Computed values

compound  system  theory  remark  solution energy (from the free gas, negative if bound) [eV]
carbon-doped oxide (SiCOH) with two CH3 for every three Si (amorphous Si27C18O45H54 model)  one CO molecule, deepest energy well in a single cell, centered 2.99 Å from the closest atom of the undisturbed matrix, with a closest contact of 2.83 Å between C and H  PBE0-D3(BJ) on r2SCAN+rVV10 geometries  not checked against measurements; the glass is a bond-switching model  -0.31